First-principles data

According to GGA-PBEsol, monoclinic Mg3Y2CuAu (C2) (C2 order) has a volume per atom of 22.6 Å3/atom.

According to r²SCAN, HfCo4Zn2Ge (P4/mmm) has a volume per atom of 12.3 Å3/atom.

At the GFN1-xTB (tight binding) level, Pb7SSe5Te (R3m) shows a volume per atom of 26.3 Å3/atom.

At the GGA-PBEsol level, IrCo4Ag (P3m1) shows a volume per atom of 12.3 Å3/atom.

At the r²SCAN level, trigonal PdNi6In3Sn2 (P-3m1) shows a volume per atom of 14.8 Å3/atom.

At the PET-OMat-S (machine-learned potential) level, tetragonal HfMo8 (I4/mmm) shows a volume per atom of 16.3 Å3/atom.

At the HSE level, LuIrAl (P-62m) (-3.6% biaxial strain in the (0001) plane) shows a volume per atom of 18.2 Å3/atom.

At the HSE level, monoclinic Cu2ZnSi2 (C2/m) shows a volume per atom of 14.9 Å3/atom.